DFT results

a free-standing (-101) film of 8 cation layers cut from monoclinic (P21/c) HfO2, 1×2 cell, bare / r2SCAN+rVV10 (remark: this method missed its lab check) / surface relaxation of the metal-layer spacing d_1,2 compared with the bulk crystal (first layer outermost, mean of both surfaces): -9.4 % / surface relaxation of the metal-layer spacing d_2,3 compared with the bulk crystal (first layer outermost, mean of both surfaces): -1.0 % / surface relaxation of the metal-layer spacing d_3,4 compared with the bulk crystal (first layer outermost, mean of both surfaces): 0.7 % / surface relaxation of the metal-layer spacing d_4,5 compared with the bulk crystal (first layer outermost, mean of both surfaces): -1.4 %
elemental silicon (Fd3̄m, no. 227), decohesion at a (111) layer of interstitial nitrogen atoms, 1.95 N atoms/nm² (1 per 4 primitive surface cells), charge-neutral supercell, cleaved between atomic layers 2.36 Å apart / PBEsol on rescaled r2SCAN geometries (remark: not checked against measurements; may be of another magnetic state; may depend on the slab's thickness; less certain, as the guest may lift the face's reconstruction) / segregation energy per N atom from the bulk to the relaxed fracture surface (negative for an embrittler): -1.19 eV / relative change in relaxed cleavage energy compared with the pristine crystal: -13.1 % / relaxed work of separation W_sep (both surfaces combined): 2.46 J m⁻²